{"formula": "(110)-oriented Ru2WTi surface", "sg": "No. 123", "case": "d_slab = 8.4 Å", "xc": "PBEsol", "work function Φ [eV]": 4.7}
{"formula": "AgCu2Sn", "sg": "P21/m", "case": "(010) surface, 8.7 Å film", "xc": "r²SCAN", "remark": "doubtful: it includes the strain energy of another functional's geometry", "specific surface energy [J m-2]": 0.7}
{"formula": "Hf2Se3Te", "sg": "P-3m1", "xc": "optB88-vdW", "remark": "doubtful: it includes the strain energy of another functional's geometry", "formation energy per atom [eV per atom]": -1.3}
{"formula": "Hf3NbC4", "sg": "R-3m", "case": "P substituting for C (next to 6 Hf), 1 in 16", "xc": "PET-MAD-S 1.6 (machine-learned potential)", "substitutional energy [eV]": 0.6}